Simulation summary

Crystal	Space group	Theory	Volume [Å³/atom]
Ti$_{2}$ZnMgO$_{6}$	R3, rhombohedral	PBEsol+U	10.3
PtNi	C2/m, monoclinic	SevenNet-l3i5 (machine-learned potential)	13.4